| Crystal | Symmetry | Functional | Enthalpy of formation [eV/atom] | observed |
|---|---|---|---|---|
| Am1 Cu1 Fr1 S3 | Cmcm, #63 | r²SCAN+rVV10 | -1.38 | - |
| CaCu5 | R32 | r2SCAN | 0.15 | - |
| Al1 Co2 Hf2 | Immm, #71 | r2SCAN | -0.40 | - |
| N3 Pu2 Tc1 | Immm, #71 | r2SCAN | -1.19 | - |
| Bi1 La1 O6 Ra1 Sr1 | P$\bar{1}$, #2 | r2SCAN | -2.55 | - |
| Gd1 In3 | Pm$\bar{3}$m, #221 | r2SCAN | -0.53 | - |
| F6 Li1 Rh1 Sr1 | P312, #149 | r2SCAN | -2.94 | - |
| Al1 Au2 | Cmc2$_{1}$, #36 | r2SCAN | -0.32 | Al1 Au2 (γ): formation enthalpy = -104.7 kJ/mol |